DFT results

Pb$_{2}$Cd$_{2}$SnSe$_{5}$ (space group C2/m), neutral cadmium vacancy defect (VCd), 30-atom cell, from the pure elements | LDA (remark: doubtful: it includes the strain energy of another functional's geometry) | E$_{f}$ 1.49 eV
Cd$_{5}$ZnSe$_{2}$Te$_{4}$ (space group P3m1), neutral cadmium-on-zinc antisite (CdZn), 48-atom cell, from the pure elements | r2SCAN+rVV10 | E$_{f}$ -0.03 eV